Computed values

Crystal & Case & Method & Remark & Reaction energy for forming the product at the most favorable site found [eV] \\
\hline
otherwise bare Si(001)-(2×1) & reaction SiH2Cl* → SiH2* + Cl* (decomposition of an adsorbed fragment; the group's Cl moves to a surface Si atom that is two bonds from its site, and its Si atom bonds to a surface Si atom that is bonded to its site) at neighbouring atoms of two dimers in one row (Si-SiH2Cl and Si-Cl), A = 2.36 nm² per surface cell & r2SCAN+rVV10 & not checked against measurements & -0.98 \\